Calculated properties

KTaSe3 in Pm-3m, cubic
functional: DFT-PBEsol
volume: 25.8 Å³ per atom